Compound; Space group; System; Functional; Remark; Result
WTiO4; Cmmm; -1% biaxial strain in the (010) plane; DFT (PBE); -; "density of electronic states g(E) within roughly 0.2 eV on either side of the Fermi level 0.601 states/eV per atom; strain energy 4.508 meV/atom; mean in-plane stress σ_∥ (positive = tensile) -6.311 GPa"
NbZrPb2O6; P4mm; -; vdW-DF-C09; -; density of electronic states g(E) within roughly 0.2 eV on either side of the Fermi level 0.402 states/eV per atom
L12 Pt3Ag; Pm-3m; -4.5% uniaxial strain along [001]; PW91; -; "density of electronic states g(E) within roughly 0.2 eV on either side of the Fermi level 0.903 states/eV per atom; average Fermi velocity 4.182 10⁵ m/s"
Pt3TeSe5; Cm; -0.8% biaxial strain in the (010) plane; PBE+D3(BJ); -; "density of electronic states g(E) within roughly 0.2 eV on either side of the Fermi level 0.282 states/eV per atom; strain energy 1.227 meV/atom; mean in-plane stress σ_∥ (positive = tensile) -1.184 GPa"
ZrTi; Pm-3m; at 15 GPa; DFT (PBE); -; "density of electronic states g(E) within roughly 0.2 eV on either side of the Fermi level 1.687 states/eV per atom; average Fermi velocity 3.710 10⁵ m/s"
CuZr; Pm-3m; -1.5% biaxial strain in the (111) plane; DFT (PBEsol); -; "density of electronic states g(E) within roughly 0.2 eV on either side of the Fermi level 1.298 states/eV per atom; average Fermi velocity 3.136 10⁵ m/s; spin polarization around the Fermi energy -4.60 %; largest atomic spin magnetic moment 0.115 μB; strain energy 4.129 meV/atom; mean in-plane stress σ_∥ (positive = tensile) -2.941 GPa"
Ga2RuSc; Fm-3m; -; revPBE; -; "density of electronic states g(E) within roughly 0.2 eV on either side of the Fermi level 0.451 states/eV per atom; average Fermi velocity 5.162 10⁵ m/s"
AuO2; Cmcm; -; DFT (PBEsol); -; density of electronic states g(E) within roughly 0.2 eV on either side of the Fermi level 0.756 states/eV per atom
Pd2Co5Ni; P3m1; -; DFT (LDA); -; "density of electronic states g(E) within roughly 0.2 eV on either side of the Fermi level 1.008 states/eV per atom; spin polarization around the Fermi energy -50.66 %; largest atomic spin magnetic moment 1.678 μB"
NbHfBa2O6; P4/mmm; +6.75% shear strain between [001] and [110]; DFT (PBEsol); -; "density of electronic states g(E) within roughly 0.2 eV on either side of the Fermi level 0.217 states/eV per atom; strain energy 17.13 meV/atom; stress in shear 5.861 GPa"
CrTi2N3; P-3m1; on the lattice of Ti2MoN3; DFT (r2SCAN); -; "density of electronic states g(E) within roughly 0.2 eV on either side of the Fermi level 0.388 states/eV per atom; spin polarization around the Fermi energy -6.91 %; largest atomic spin magnetic moment 2.655 μB"
PbMnAs2; R3m; at 4 GPa; DFT (r2SCAN); -; "density of electronic states g(E) within roughly 0.2 eV on either side of the Fermi level 0.356 states/eV per atom; average Fermi velocity 5.962 10⁵ m/s; spin polarization around the Fermi energy 2.22 %; largest atomic spin magnetic moment 3.778 μB"
Pb3La; Pm-3m; -; DFT (PBE); -; density of electronic states g(E) within roughly 0.2 eV on either side of the Fermi level 0.686 states/eV per atom
C15 Laves phase Pd2Ba; -; -; DFT (r2SCAN); doubtful; density of electronic states g(E) within roughly 0.2 eV on either side of the Fermi level 0.164 states/eV per atom
FeCoNi; Imm2; +1% biaxial strain in the (001) plane; DFT (PBE); -; "density of electronic states g(E) within roughly 0.2 eV on either side of the Fermi level 1.162 states/eV per atom; average Fermi velocity 2.435 10⁵ m/s; spin polarization around the Fermi energy -72.81 %; largest atomic spin magnetic moment 2.606 μB; strain energy 2.451 meV/atom; mean in-plane stress σ_∥ (positive = tensile) 3.599 GPa"
AlZnAg4La2; R-3m; -; DFT (PBE); -; density of electronic states g(E) within roughly 0.2 eV on either side of the Fermi level 0.556 states/eV per atom